Simulation summary

crystal & symmetry & system & functional & remark & result \\
\hline
Ta on Pt's site in free-standing monolayer 1T-PtSe2 & - & - & rev-vdW-DF2 & such values missed their lab check & trap level E$_{t}$ − E$_{v}$ (+1/0) 0.73 eV; trap depth E$_{c}$ − E$_{t}$ (+1/0) 0.58 eV; (+1/0) charge transition level relative to the vacuum level -5.14 eV; trap level E$_{t}$ − E$_{v}$ (0/-1) 1.50 eV; trap depth E$_{c}$ − E$_{t}$ (0/-1) -0.20 eV; (0/-1) charge transition level relative to the vacuum level -4.36 eV \\
HfO$_{2}$ (hafnium dioxide) & #29 & Al dopant on a Hf site complexed with a N dopant on an O site, in its lowest form at each charge & DD-r²SCAN & not checked against measurements & trap level E$_{t}$ − E$_{v}$ (+1/-1) 2.72 eV; ∂(ε(+1/-1) − E$_{VBM}$)/∂P -7 meV/GPa; pressure coefficient of the energy separation from the (+1/-1) level up to the CBM 18 meV/GPa \\
2H-WSe2 & P63/mmc & interstitial N & r²SCAN+rVV10 with HSE06 band edges & a lower state may be missing & trap level E$_{t}$ − E$_{v}$ (0/-1) 0.67 eV; trap depth E$_{c}$ − E$_{t}$ (0/-1) 0.83 eV \\
zinc-blende SiGe & - & Rh dopant on a Si site, an ordered alloy, net spin 1 μB at charge 0 and 0 μB at charge -1 & DFT-HSE06 & the same atoms are lower as another defect & trap level E$_{t}$ − E$_{v}$ (0/-1) 0.76 eV; trap depth E$_{c}$ − E$_{t}$ (0/-1) 0.33 eV \\
indium aluminum arsenide (In$_{3}$AlAs$_{4}$) & #215 & Ni dopant on an In site, an ordered alloy & r²SCAN+rVV10 with HSE06 band edges & spin-orbit coupling matters here, and is left out; less sure for a partly filled d or f shell; this method missed its lab check & trap level E$_{t}$ − E$_{v}$ (0/-1) 0.46 eV; trap depth E$_{c}$ − E$_{t}$ (0/-1) 0.57 eV \\
Si2ON2 & Cmc21 & B on N's site & DD-RSH-CAM & the host's gap may be too wide & trap level E$_{t}$ − E$_{v}$ (+4/+2) 1.39 eV; trap depth E$_{c}$ − E$_{t}$ (+4/+2) 6.72 eV; trap level E$_{t}$ − E$_{v}$ (+2/0) 1.59 eV; trap depth E$_{c}$ − E$_{t}$ (+2/0) 6.52 eV; trap level E$_{t}$ − E$_{v}$ (0/-1) 4.27 eV; trap depth E$_{c}$ − E$_{t}$ (0/-1) 3.84 eV \\
hexagonal cadmium(II) selenide & - & Li dopant on a Cd site & DD-RSH-CAM & spin-orbit coupling matters here, and is left out; this method missed its lab check & trap level E$_{t}$ − E$_{v}$ (+1/-1) 0.38 eV; trap depth E$_{c}$ − E$_{t}$ (+1/-1) 1.72 eV \\
Br_S in free-standing monolayer GaS & - & - & r²SCAN+rVV10 + spin-orbit coupling & such values missed their lab check & trap level E$_{t}$ − E$_{v}$ (+1/0) 1.87 eV; trap depth E$_{c}$ − E$_{t}$ (+1/0) 0.93 eV; (+1/0) charge transition level relative to the vacuum level -4.62 eV; trap level E$_{t}$ − E$_{v}$ (0/-1) 2.09 eV; trap depth E$_{c}$ − E$_{t}$ (0/-1) 0.71 eV; (0/-1) charge transition level relative to the vacuum level -4.40 eV \\
interstitial O in amorphous InGaZnO4 of low density (4.75 g/cm³) & - & at a site where it rests at charge 0 as a peroxide ion, with O bonded to Zn at 2.01 Å, In at 2.25 Å, and O bonded to Ga at 1.90 Å, In at 2.27 Å & DFT-r2SCAN & a learned potential made the glass; not checked against measurements, and a related check on crystals missed; one site in one model & trap level E$_{t}$ − E$_{v}$ (0/-2) 0.62 eV \\
2H-MoS2 & P63/mmc & Y on Mo's site & DD-RSH-CAM & a charge may not be stable; this method missed its lab check & trap level E$_{t}$ − E$_{v}$ (-2/-3) 1.45 eV; trap depth E$_{c}$ − E$_{t}$ (-2/-3) 0.02 eV \\
GaN (gallium(III) nitride) & - & Pt in an interstitial position, net spin 0 μB at charge +2 and 1 μB at charge +1 & HISS & this method missed its lab check & trap level E$_{t}$ − E$_{v}$ (+2/+1) 1.01 eV; trap depth E$_{c}$ − E$_{t}$ (+2/+1) 3.04 eV \\
β-trisilicon tetranitride & - & Pt dopant on a Si site, in its lowest form at each charge & DFT-r2SCAN & not checked against measurements & trap level E$_{t}$ − E$_{v}$ (+1/0) 0.49 eV; ∂(ε(+1/0) − E$_{VBM}$)/∂P -1 meV/GPa; pressure coefficient of the energy separation from the (+1/0) level up to the CBM 15 meV/GPa \\
vacancy–impurity complex Si_B–V_N in 2D h-BN (free-standing monolayer) & - & - & r²SCAN+rVV10 & such values missed their lab check & trap level E$_{t}$ − E$_{v}$ (+2/+1) -1.59 eV; (+2/+1) charge transition level relative to the vacuum level -7.63 eV; trap level E$_{t}$ − E$_{v}$ (+1/0) 0.62 eV; (+1/0) charge transition level relative to the vacuum level -5.42 eV; trap level E$_{t}$ − E$_{v}$ (0/-1) 4.25 eV; (0/-1) charge transition level relative to the vacuum level -1.79 eV \\
gallium aluminum nitride (GaAl$_{7}$N$_{8}$) & #8 & Zn in an interstitial position, an ordered alloy & DD-RSH-CAM & a lower state may be missing; this method missed its lab check & trap level E$_{t}$ − E$_{v}$ (+2/0) 4.54 eV; trap depth E$_{c}$ − E$_{t}$ (+2/0) 1.44 eV \\
B-tantalum(V) oxide & - & N in an interstitial position & G0W0 from r²SCAN + r²SCAN relaxation energies & a lower state may be missing; the host's gap is unsure; not converged with the cell's size; not checked against measurements & trap level E$_{t}$ − E$_{v}$ (0/-1) 2.86 eV \\
wurtzite beryllia & #186 & Cl in an interstitial position & G0W0 from r²SCAN + r²SCAN relaxation energies & a lower state may be missing; the guest may have taken a host atom's site; a charge may not be stable; an unsure finite-size correction; the carriers may be the host's own; the host's gap may be too narrow; the carriers probably lie mostly on the host's atoms; not converged with the cell's size; not checked against measurements & trap level E$_{t}$ − E$_{v}$ (+2/+1) 0.11 eV \\
zircon-type hafnium orthosilicate & - & missing Si atom, in its lowest form at each charge & DFT-HSE06 & the same atoms are lower as another defect; not checked against measurements & trap level E$_{t}$ − E$_{v}$ (0/-1) 2.30 eV; ∂(ε(0/-1) − E$_{VBM}$)/∂P -1 meV/GPa; pressure coefficient of the energy separation from the (0/-1) level up to the CBM 25 meV/GPa \\
2H-tungsten disulphide & - & Au dopant on a W site & DD-RSH-CAM & spin-orbit coupling matters here, and is left out; less sure for a partly filled d or f shell; a charge may not be stable; a lower state may be missing & trap level E$_{t}$ − E$_{v}$ (-1/-2) 1.53 eV; trap depth E$_{c}$ − E$_{t}$ (-1/-2) 0.09 eV \\
Si (elemental silicon) & - & Ca in an interstitial position, in its lowest form at each charge & DD-r²SCAN & the spin is unsure & trap level E$_{t}$ − E$_{v}$ (+1/0) 1.06 eV; ∂(ε(+1/0) − E$_{VBM}$)/∂P -17 meV/GPa; pressure coefficient of the energy separation from the (+1/0) level up to the CBM 0 meV/GPa \\
Co adatom on free-standing monolayer 2H-MoTe$_{2}$ & - & - & rev-vdW-DF2 & the same atoms are lower as another defect; such values missed their lab check & trap level E$_{t}$ − E$_{v}$ (+1/0) 0.10 eV; trap depth E$_{c}$ − E$_{t}$ (+1/0) 1.01 eV; (+1/0) charge transition level relative to the vacuum level -4.98 eV; trap level E$_{t}$ − E$_{v}$ (0/-1) 0.88 eV; trap depth E$_{c}$ − E$_{t}$ (0/-1) 0.22 eV; (0/-1) charge transition level relative to the vacuum level -4.20 eV \\
interstitial O in amorphous In-Ga-Zn oxide (In:Ga:Zn = 3:2:1) & - & at a site where it rests at charge 0 as a peroxide ion, with O bonded to Ga at 1.86 Å, In at 2.18 Å, and O bonded to Ga at 2.16 Å, In at 2.17 Å & DFT-HSE06 & a learned potential made the glass; not checked against measurements, and a related check on crystals missed; one site in one model & trap level E$_{t}$ − E$_{v}$ (0/-2) 1.82 eV \\
CuAu-ordered GaAlAs$_{2}$ & - & Pb dopant on an Al site, an ordered alloy & r²SCAN with HSE06 band edges & spin-orbit coupling matters here, and is left out; this method missed its lab check & trap level E$_{t}$ − E$_{v}$ (+1/0) 1.39 eV; trap depth E$_{c}$ − E$_{t}$ (+1/0) 0.46 eV \\
Sb on Sn's site beside a vacancy of S in free-standing monolayer 1T-SnS2 & - & - & DFT-HSE06 & the defect holds the carrier little better than the perfect sheet does; such values missed their lab check & trap level E$_{t}$ − E$_{v}$ (+2/+1) -0.04 eV; trap depth E$_{c}$ − E$_{t}$ (+2/+1) 2.56 eV; (+2/+1) charge transition level relative to the vacuum level -7.48 eV \\
zinc-blende cadmium(II) sulfide & #216 & Er dopant on a Cd site & DD-RSH-CAM + a hydrogenic model with r²SCAN's band mass & this method missed its lab check; 4f levels left out & trap level E$_{t}$ − E$_{v}$ (+1/0) 2.65 eV; trap depth E$_{c}$ − E$_{t}$ (+1/0) 0.03 eV \\